DFT results

Rb2NbBr6 (space group C2/m); MACE-MPA-0 (machine-learned potential) (remark: without LO-TO splitting); highest optical phonon frequency at Γ 207 cm⁻¹
MoSe2 (space group P-6m2), at 2 GPa; HSE06+D3; computed lowest direct bandgap 2.032 eV; hole effective mass (harmonic mean over directions) 0.914 mₑ; vs measured: MoSe2 (P63/mmc) at ambient pressure: smallest direct gap = 1.42 eV (bulk); MoSe2 (phase not stated): hole mass = 0.67 m_e (monolayer, spin-resolved, lighter of two spin-split valence bands)
C₄H₄I₂ZnN₂ (space group C2/c), at the lattice parameters of C₄H₄I₂HgN₂; r²SCAN+D3(BJ); electron effective mass m* 2.88 mₑ
Lu₂RuIr (space group Fm3̄m), at the lattice parameters of Sc₂RuIr; hybrid DFT (HSE06); bulk modulus K 244 GPa
TiNi2Al5 (space group I4/mmm); WC (remark: doubtful: it includes the strain energy of another functional's geometry); enthalpy of formation -0.55 eV atom⁻¹
Ag₂CdGeSSe₃ (space group Cm); hybrid DFT (HSE06); average volume per atom 25.7 Å³/atom
PbZrO₃ (space group Amm2), uniaxial [001] strain of +1.5%, laterally clamped; DFT (PBEsol); hole effective mass (harmonic mean over directions) 0.592 mₑ; strain energy per atom 1.766 meV atom⁻¹; uniaxial stress σ (positive in tension) 2.548 GPa
LaNi₂Sb₂ (space group I4/mmm); DFT (r2SCAN); average volume per atom 20.6 Å³/atom
Ru₃Ge (space group P6₃/mmc); DFT (PBEsol); density of states within about 0.2 eV of the Fermi energy 1.483 states/eV per atom; Voigt–Reuss–Hill shear modulus 22.53 GPa; modulus of elasticity (Hill average) 65.82 GPa; C11 315.1 GPa; C12 291.8 GPa; C13 210.7 GPa
C6H5AsO3 (space group P21/m), at 1 GPa; r²SCAN0; computed E_gap 3.96 eV
CuAu5In2 (space group Pmm2), +2% biaxial strain in the (010) plane, other dimensions held; DFT (r2SCAN); strain energy per atom 10.30 meV atom⁻¹; average in-plane stress (tensile positive) 4.385 GPa
SrZnO₂ (space group R3̄m); TASK; hole effective mass (harmonic mean over directions) 1.554 mₑ